{"compound": "gas-phase reaction GeMe2Cl2 → GeMe2Cl + Cl", "method": "r²SCAN-D4//PBE0-D3(BJ)", "reaction enthalpy for bond cleavage at 298 K [kJ/mol]": 410.8}
{"compound": "gas-phase reaction ZnMe(OPh) → ZnMe + OPh", "method": "r²SCAN-D4//PBE0-D3(BJ)", "remark": "not checked against measurements", "reaction enthalpy for bond cleavage at 298 K [kJ/mol]": 296.3}
{"compound": "gas-phase reaction Ti(GeH3)(NMe2)3 → Ti(NMe2)3 + GeH3", "method": "PBE0-D3(BJ)", "remark": "not checked against measurements", "reaction enthalpy for bond cleavage at 298 K [kJ/mol]": 238.0, "ΔS(298 K, 1 bar) for the reaction [J/(mol K)]": 169}
{"compound": "the gas-phase reaction Bi(iPr)Cl2 → BiCl2 + iPr", "method": "CCSD(T)//PBE0-D3(BJ)", "remark": "not checked against measurements", "reaction enthalpy for bond cleavage at 298 K [kJ/mol]": 200.8}
{"compound": "gas-phase reaction PH2(vinyl) → PH2 + vinyl", "method": "ωB97M-V//PBE0-D3(BJ)", "remark": "not checked against measurements", "reaction enthalpy for bond cleavage at 298 K [kJ/mol]": 343.0, "free energy change ΔG for the reaction at 298 K, 1 bar [kJ/mol]": 294, "free energy change ΔG for the reaction at 500 K, 1 bar [kJ/mol]": 260, "free energy change ΔG for the reaction at 700 K, 1 bar [kJ/mol]": 226}
{"compound": "gas-phase reaction Si(NMe2)3(NSi2H6) → Si(NMe2)3 + NSi2H6", "system": "NSi2H6: disilylamido", "method": "r²SCAN-D4//PBE0-D3(BJ)", "remark": "not checked against measurements", "reaction enthalpy for bond cleavage at 298 K [kJ/mol]": 462.1}
{"compound": "the gas-phase reaction SiPh4 → SiPh3 + Ph", "method": "ωB97M(2)//PBE0-D3(BJ)", "remark": "not checked against measurements", "reaction enthalpy for bond cleavage at 298 K [kJ/mol]": 432.3}
{"compound": "gas-phase reaction BMe2(dmp) → BMe2 + dmp", "system": "dmp: 3-dimethylaminopropyl", "method": "r²SCAN-D4//PBE0-D3(BJ)", "remark": "not checked against measurements", "reaction enthalpy for bond cleavage at 298 K [kJ/mol]": 442.4}